[rVV10] Ga6Se5S [P3m1], at 3 GPa: lowest optical phonon at the zone centre (negative if imaginary) = 24.44 cm⁻¹
[r²SCAN] Cs2Sr2PBi [P4mm], +3% biaxial strain in the (100) plane, other dimensions held: lowest optical phonon at the zone centre (negative if imaginary) = 18.57 cm⁻¹
[PET-OMat-S (machine-learned potential)] Cs2CdO2 [I4/mmm]: lowest optical phonon at the zone centre (negative if imaginary) = 50.63 cm⁻¹
[PET-MAD-S 1.6 (machine-learned potential)] CdHg2Zn2S5 [R3m]: lowest optical phonon at the zone centre (negative if imaginary) = 19.73 cm⁻¹, mean lattice thermal conductivity at 300 K = 1.157 W/(m K), lattice thermal conductivity across the c axis at 300 K = 1.486 W/(m K), lattice thermal conductivity along the c axis at 300 K = 0.499 W/(m K), mean lattice thermal conductivity at 300 K with a single isotope of each element = 1.174 W/(m K)